DFT-PBEsol gives the solute Mo on the (0001) surface of Ru (P63/mmc) (unreconstructed, with the B step (close-packed, with a triangular microfacet), on the vicinal (01-19) surface with terraces 10.5 Å wide on average, between A and B steps in turn, one Mo per 8.1 Å of step, with Mo as an adatom on the terrace, in an fcc hollow) a magnetic moment on the Mo atom of 0.0 Bohr magnetons.

PBE0-D3(BJ)//ωB97X-D3(BJ) predicts that gaseous MeCN (name: acetonitrile) has an ionisation energy (vertical) of 12.22 eV and an adiabatic ionization potential of 11.78 eV.